Calculated properties

[BEEF-vdW] CaPdCoP2 (space group F222): density of states within about 0.4 eV of the Fermi level = 0.555 states/eV per atom, spin polarisation near the Fermi level = -31.66 %, largest spin moment on one atom = 1.101 μB
[HSE03] Ta-Nb-Au-Ga compound TaNb₂Au₆Ga₃ (space group #65): density of states within about 0.4 eV of the Fermi level = 0.418 states/eV per atom, energy of mixing from NbAu2Ga and TaAu2Ga in the P4/mmm structure = -1.259 meV/atom
[r2SCAN] Ta-V-Sn compound TaV₃Sn₄ (space group #38): density of states within about 0.4 eV of the Fermi level = 0.745 states/eV per atom, highest zone-centre vibration of the computed cell = 268.6 cm⁻¹, energy of mixing from VSn and TaSn in the I4/mmm structure = 23.06 meV/atom
[HSE12s] Rh-Cu compound RhCu₄ (space group #87): density of states within about 0.4 eV of the Fermi level = 0.269 states/eV per atom
[PBEsol] Mn-Ni compound MnNi (space group #59): density of states within about 0.4 eV of the Fermi level = 1.449 states/eV per atom, highest zone-centre vibration of the computed cell = 337.7 cm⁻¹
[HSE06] La₃Bi₆SbAs₂ (space group #12), +0.5% biaxial strain in the (010) plane: density of states within about 0.4 eV of the Fermi level = 0.481 states/eV per atom, energy relative to the unstrained cell = 0.517 meV/atom, mean in-plane stress, positive in tension = 0.578 GPa
[rVV10] Ni-Cu-Sn compound Ni₂CuSn (space group #123): density of states within about 0.4 eV of the Fermi level = 0.506 states/eV per atom
[r2SCAN] HfZr3V4Ge4 (space group I4mm): density of states within about 0.4 eV of the Fermi level = 0.454 states/eV per atom, highest zone-centre vibration of the computed cell = 316.5 cm⁻¹, energy of mixing from HfVGe and ZrVGe in the P4/nmm structure = 0.634 meV/atom
[rev-vdW-DF2] La4Pt2CuAg5 (space group Fmm2): density of states within about 0.4 eV of the Fermi level = 0.683 states/eV per atom
[MS-PBEl] RuRh2In2Ga (space group I4/mmm): density of states within about 0.4 eV of the Fermi level = 0.356 states/eV per atom, energy of mixing from RuRh2Ga3 and RuRh2In3 in the P4/mmm structure = 44.69 meV/atom
[PBEsol] Mn-Co-Pt-Au compound MnCoPtAu (space group #47) (remark: not the ground state): density of states within about 0.4 eV of the Fermi level = 1.075 states/eV per atom, shear modulus (Hill average) = 86.97 GPa, Young's modulus (Hill average) = 226.7 GPa, highest zone-centre vibration of the computed cell = 254.2 cm⁻¹, largest spin moment on one atom = 3.665 μB, Poisson's ratio (Hill average) = 0.303
[PBEsol] Ca₄Cu₄As₂BiSb (space group #44): density of states within about 0.4 eV of the Fermi level = 0.245 states/eV per atom, shear modulus (Hill average) = 37.20 GPa, Young's modulus (Hill average) = 92.67 GPa, highest zone-centre vibration of the computed cell = 253.2 cm⁻¹, Poisson's ratio (Hill average) = 0.246, longitudinal speed of sound in a polycrystal = 4.360 km/s